tetragonal Y2O2Te in I4/mmm, biaxial ε∥ = -0.8%, (110) plane / DFT-HSE06 / calculated band gap 1.70 eV
orthorhombic BiAsO4 in Pbcn / evGW@r²SCAN / calculated band gap 4.79 eV
trigonal SrMg2As2 in P-3m1, +1.5% uniaxial strain parallel to [0001] / GW (G0W0 from PBEsol) / calculated band gap 1.98 eV
RhCu2 in Fd-3m / HSE12s / calculated band gap 0.00 eV
monoclinic HfZrV10 in C2/m, ε_biax = +1.6% in the (001) plane, all other strains zero / DFT-HSE06 / calculated band gap 0.00 eV
Na2InPS4 in I-42m / DFT-HSE06 / calculated band gap 3.11 eV
CdHfSb in P4/nmm / DFT-PBEsol / calculated band gap 0.00 eV
tetragonal RbAuC2 in P42/mmc / DFT-HSE06 / calculated band gap 2.99 eV
rhombohedral TiV2MoS6 in R3 / DFT-HSE06 / calculated band gap 0.00 eV
tetragonal CoRuAu2 in I-4m2, same cell size and shape as RuRhAu2 / DFT (LDA) / calculated band gap 0.00 eV
stannite Cu2CdGeSe4, +1.6% uniaxial strain parallel to [100] / HSE12s / calculated band gap 1.13 eV; vs measured: unstrained Cu2CdGeSe4 (α, stannite type, I-42m): band gap 1.2 eV
CsKLi2O2 in Cm / DD-r²SCANH / calculated band gap 4.85 eV